DFT results

[GFN1-xTB (tight binding)] CGe7Si8 (No. 5): bulk elastic modulus = 89 GPa